Computed values

[PBE0] Ba8Sr7Y9Al8O39N [Pm]: ΔHf = -3.12 eV atom⁻¹